| Compound | System | Theory | Remark | Result |
|---|---|---|---|---|
| Hf substituting for Zn, with H added, near the a-Al$_{2}$O$_{3}$/a-InGaZn$_{4}$O$_{7}$ interface | within non-crystalline InGaZn$_{4}$O$_{7}$, 2.3 Å from interface no. 1 | HSE06 | one site in one model | integrated spin density in charge state +2 1 μ_B; largest atomic Hirshfeld spin population, on In, charge state +2 0.27 μ_B |
| Si dangling bond back-bonded to three O atoms near the Si(110)/SiO$_{2}$ interface, model 2 | within non-crystalline SiO$_{2}$, 3.5 Å from interface no. 1 | HSE06 | one site in one model | integrated spin density in charge state 0 1 μ_B; shortest interatomic distance from the Si atom to a bonded neighbour, O, charge state 0 1.63 Å; atomic charge of Si in the intrinsic atomic orbital basis, charge state 0 1.39 e; largest atomic Hirshfeld spin population, on Si, charge state 0 0.65 μ_B |
| near-interface O vacancy with N incorporated in an amorphous Al$_{2}$O$_{3}$/bixbyite In$_{2}$O$_{3}$(001) stack | within non-crystalline Al$_{2}$O$_{3}$, 5.2 Å from interface no. 1 | HSE06 | one site in one model | integrated spin density in charge state 0 1 μ_B; shortest interatomic distance from the N atom to a bonded neighbour, Al, charge state 0 1.865 Å; atomic charge of N in the intrinsic atomic orbital basis, charge state 0 -0.75 e; largest atomic Hirshfeld spin population, on N, charge state 0 0.75 μ_B |
| •Si≡O_3 centre near the polar-face 4H-SiC/SiO$_{2}$ interface | depth 4.6 Å from interface 1 into amorphous SiO$_{2}$, 4H-SiC Si face (0001) | HSE06 | one site in one model | integrated spin density in charge state 0 1 μ_B; shortest interatomic distance from the Si atom to a bonded neighbour, O, charge state 0 1.617 Å; atomic charge of Si in the intrinsic atomic orbital basis, charge state 0 1.38 e; largest atomic Hirshfeld spin population, on Si, charge state 0 0.69 μ_B |
| one In atom incorporated in the a-SiC:H network with 42% H | in charge state 0, mean value across supercells | r²SCAN | the glass is a bond-switching model; charge or spin leaves the guest in some cells | total magnetisation at the diffusion saddle point 1 μ_B; closest-atom distance from In in the transition-state configuration for migration 2.10 Å; network deformation energy of the glass in the activated state of the diffusion hop 3.79 eV |
| hydrogen interstitial close to the amorphous Al$_{2}$O$_{3}$/amorphous InGaZnO$_{4}$ interface | site in a-InGaZnO$_{4}$ at 0.8 Å from interface no. 1, bound to 1 O in the +1 state and to 1 Ga plus 1 Zn in the -1 state | HSE06 | one site in one model | integrated spin density in charge state +1 0.00 μ_B; shortest interatomic distance from the H atom to a bonded neighbour, O, charge state +1 0.988 Å; atomic charge of H in the intrinsic atomic orbital basis, charge state +1 0.39 e |
| O vacancy with added H near the interface of SiO2 on the polar faces of GaN | GaN(0001)/a-SiO$_{2}$, Ga face, interface 1, distance 0.7 Å into a-SiO$_{2}$ | HSE06 | one site in one model | integrated spin density in charge state +1 0.00 μ_B; shortest interatomic distance from the H atom to a bonded neighbour, Si, charge state +1 1.6 Å; atomic charge of H in the intrinsic atomic orbital basis, charge state +1 -0.21 e |
| vacancy–substitutional complex V_S–Ta_W in a freestanding 2H-WS$_{2}$ sheet | - | HSE06 | such sites, shapes and spins missed their lab check | N_↑ − N_↓ (q = -1) 0.0 μ_B; shortest Ta–S bond length, charge state -1 2.42 Å; Bader charge of Ta for the defect in charge state -1 1.71 e |
| Al on Mo's site in free-standing monolayer 2H-MoS2 | - | HSE06 | the spin is unsure; such sites, shapes and spins missed their lab check | N_↑ − N_↓ (q = +1) 2 μ_B; N_↑ − N_↓ (q = 0) 3 μ_B; N_↑ − N_↓ (q = -1) 2 μ_B |
| an O vacancy with added S near the interface of amorphous Al2O3 on amorphous InGa3Zn2O8 | 0.7 Å into the amorphous Al2O3 from interface 1 | HSE06 | one site in one model | integrated spin density in charge state +4 0.00 μ_B; shortest interatomic distance from the S atom to a bonded neighbour, O, charge state +4 1.553 Å; atomic charge of S in the intrinsic atomic orbital basis, charge state +4 0.93 e |
| an extra Rh atom in hydrogenated amorphous silicon carbide (SiC:H) with 42% H | charge 0, mean over cells' lowest sites | r²SCAN | the glass is a bond-switching model; charge or spin leaves the guest in some cells | total magnetization 1 μ_B |
| free-standing single layer of 1T-PtSe$_{2}$ with one adsorbed aluminum atom | - | HSE06 | the same atoms are lower as another defect; such sites, shapes and spins missed their lab check | N_↑ − N_↓ (q = +2) 1 μ_B; shortest Al–Se bond length, charge state +2 2.53 Å; Al atom height h relative to the outer atomic plane of the sheet at charge +2 1.40 Å; Bader charge of Al for the defect in charge state +2 1.50 e; N_↑ − N_↓ (q = +1) 0.0 μ_B; shortest Al–Se bond length, charge state +1 2.80 Å |
| hydrogen interstitial close to the amorphous Al$_{2}$O$_{3}$/amorphous SiO$_{2}$ interface | 1.5 Å from interface 2 in a-SiO$_{2}$, bonded to 1 O for q = +1 and to 1 Al for q = -1 | HSE06 | one site in one model; its depth differs with its charge | integrated spin density in charge state -1 0.00 μ_B; shortest interatomic distance from the H atom to a bonded neighbour, Al, charge state -1 1.62 Å; atomic charge of H in the intrinsic atomic orbital basis, charge state -1 -0.27 e |
| single-atom O adsorbate on free-standing puckered SnSe monolayer | - | HSE06 | the same atoms are lower as another defect; such sites, shapes and spins missed their lab check | N_↑ − N_↓ (q = +2) 0.0 μ_B; shortest O–Sn bond length, charge state +2 1.93 Å; O atom height h relative to the outer atomic plane of the sheet at charge +2 0.17 Å; Bader charge of O for the defect in charge state +2 -1.28 e; N_↑ − N_↓ (q = 0) 0.0 μ_B; shortest O–Sn bond length, charge state 0 1.92 Å |
| O vacancy with 2 N in place of 2 O beside it near the interface of amorphous HfO$_{2}$ on amorphous InGaZn$_{4}$O$_{7}$ | within non-crystalline InGaZn$_{4}$O$_{7}$, 0.6 Å from interface no. 1 | HSE06 | one site in one model | integrated spin density in charge state +3 1 μ_B; largest atomic Hirshfeld spin population, on N, charge state +3 0.62 μ_B |
| defect complex of an oxygen vacancy and an added hydrogen atom near the a-HfO$_{2}$/a-In$_{3}$GaZn$_{2}$O$_{8}$ heterointerface | within non-crystalline HfO$_{2}$, 0.8 Å from interface no. 1 | HSE06 | one site in one model | integrated spin density in charge state +1 0.00 μ_B; shortest interatomic distance from the H atom to a bonded neighbour, Hf, charge state +1 2.13 Å; atomic charge of H in the intrinsic atomic orbital basis, charge state +1 -0.33 e |
| O vacancy with added 2 F near the interface of orthorhombic Hf0.5Zr0.5O2(100) on amorphous SiO2 | d = 0.3 Å from interface 1, in the o-Hf$_{0.5}$Zr$_{0.5}$O$_{2}$ region | HSE06 | one site in one model | integrated spin density in charge state +1 1 μ_B; largest atomic Hirshfeld spin population, on O, charge state +1 0.62 μ_B |
| complex of one oxygen vacancy and added NH near the boundary between an amorphous SiO$_{2}$ film and the underlying amorphous InGaZnO$_{4}$ (atomistic model 2) | within non-crystalline InGaZnO$_{4}$, 0.5 Å from interface no. 1 | HSE06 | one site in one model | integrated spin density in charge state +1 1 μ_B; largest atomic Hirshfeld spin population, on N, charge state +1 0.75 μ_B |
| a Si dangling bond (backed by two Ge and one O) with added NH2 near the interface of HfO2/SiO2 on Si0.75Ge0.25(001) strained to Si | 0.4 Å into the Si0.75Ge0.25 from interface 4, the lower (001) face of Si0.75Ge0.25 against SiO2 | HSE06 | one site in one model | integrated spin density in charge state 0 0.00 μ_B |
| Si_2Ge≡Si• center near the nitrided SiO$_{2}$/Si$_{0.75}$Ge$_{0.25}$(110) interface (Si$_{0.75}$Ge$_{0.25}$ strained to match Si) | d$_{int}$ = 0.7 Å (in Si$_{0.75}$Ge$_{0.25}$, from interface #1) | HSE06 | one site in one model | integrated spin density in charge state 0 1 μ_B; shortest interatomic distance from the Si atom to a bonded neighbor, Si, charge state 0 2.323 Å; atomic charge of Si in the intrinsic atomic orbital basis, charge state 0 -0.07 e; largest atomic Hirshfeld spin population, on Si, charge state 0 0.57 μ_B |
| one Al atom incorporated in the a-SiC:H network with 42% H | in charge state +1, mean value across supercells | r²SCAN | the glass is a bond-switching model | net magnetic moment (spin) before the hop 0 μ_B; shortest interatomic distance to Al in the initial state of migration 1.60 Å; network deformation energy of the glass in the initial configuration of the diffusion hop 4.70 eV |
| extra Al atom in amorphous SiOₓ with x = 1.5 | net charge +3, mean of per-cell minimum-energy sites | r²SCAN | the glass is a bond-switching model | total magnetization 0 μ_B |
| an N dangling bond (backed by two Si) near the interface of Si3N4 on Si(001) | 0.1 Å into the amorphous Si3N4 from interface 2 | HSE06 | one site in one model | integrated spin density in charge state +1 0.00 μ_B; shortest interatomic distance from the N atom to a bonded neighbor, N, charge state +1 1.508 Å; atomic charge of N in the intrinsic atomic orbital basis, charge state +1 -0.72 e |
| V_O near the Si$_{2}$N$_{2}$O/Si(001) interface | 2.8 Å from interface 2 in a-Si$_{2}$N$_{2}$O, coordinated by 2 Si | HSE06 | one site in one model | integrated spin density in charge state +2 0.00 μ_B; minimum Si–Si distance across the vacancy (q = +2) 5.17 Å |
| V_O near the a-Al$_{2}$O$_{3}$/a-In$_{3}$GaZn$_{2}$O$_{8}$ interface | z = 2.3 Å into a-In$_{3}$GaZn$_{2}$O$_{8}$ (z = 0 at interface 1), bonding neighbors: 2 Ga, 1 Zn | HSE06 | one site in one model | integrated spin density in charge state 0 0.00 μ_B; minimum cross-vacancy Ga-Zn distance, q = 0 2.50 Å |
| V_N near the Si$_{4}$O$_{5}$N$_{2}$/Si(001) interface | 3.4 Å from interface 1 in a-Si$_{4}$O$_{5}$N$_{2}$, coordinated by 3 Si | HSE06 | one site in one model | integrated spin density in charge state 0 1 μ_B; minimum Si–Si distance across the vacancy (q = 0) 2.47 Å; largest atomic Hirshfeld spin population, on Si, charge state 0 0.32 μ_B |
| O vacancy near the interface of amorphous HfO$_{2}$ on single-layer WSe$_{2}$ | 3.5 Å from interface 2 in a-HfO$_{2}$, coordinated by 4 Hf | HSE06+D3(BJ) | one site in one model | integrated spin density in charge state 0 0.00 μ_B; minimum Hf–Hf distance across the vacancy (q = 0) 3.07 Å |
| Re on Hf's site beside a vacancy of S in free-standing monolayer 1T-HfS2 | - | HSE06 | such sites, shapes and spins missed their lab check | N_↑ − N_↓ (q = 0) 1 μ_B; shortest Re–S bond length, charge state 0 2.38 Å; Bader charge of Re for the defect in charge state 0 0.87 e; N_↑ − N_↓ (q = -1) 0.0 μ_B; shortest Re–S bond length, charge state -1 2.36 Å; Bader charge of Re for the defect in charge state -1 0.67 e |
| hydrogen interstitial close to the amorphous HfO$_{2}$/amorphous InGa$_{3}$Zn$_{2}$O$_{8}$ interface | 3.4 Å from interface 2 in a-HfO$_{2}$, bonded to 1 O for q = +1 and to 2 Hf for q = -1 | HSE06 | one site in one model | integrated spin density in charge state +1 0.00 μ_B; shortest interatomic distance from the H atom to a bonded neighbour, O, charge state +1 0.978 Å; atomic charge of H in the intrinsic atomic orbital basis, charge state +1 0.37 e |
| an O vacancy near the interface of HfO2/SiO2 on Si(110) | 2.2 Å into the amorphous SiO2 from interface 2, the first interface of SiO2 with HfO2, at a site bonded to 1 Hf + 1 Si | HSE06 | one site in one model | integrated spin density in charge state 0 0.00 μ_B; minimum cross-vacancy Si-Hf distance, q = 0 3.13 Å |
| O-for-Se substitution in suspended single-layer GeSe with puckered (phosphorene-like) structure | - | HSE06 | such sites, shapes and spins missed their lab check | N_↑ − N_↓ (q = -1) 1 μ_B; shortest O–Ge bond length, charge state -1 1.77 Å; Bader charge of O for the defect in charge state -1 -1.30 e; N_↑ − N_↓ (q = -2) 0.0 μ_B; shortest O–Ge bond length, charge state -2 1.82 Å; Bader charge of O for the defect in charge state -2 -1.31 e |
| O-deficient site (V_O) with 2 H added, close to the a-HfO$_{2}$/a-In$_{2}$O$_{3}$ interface | within non-crystalline HfO$_{2}$, 5.4 Å from interface no. 1 | HSE06 | one site in one model | integrated spin density in charge state 0 0.00 μ_B |